Calculated properties

HSEsol predicts that TaFe2Pt (I-4m2) has a calculated band gap of 0.00 eV.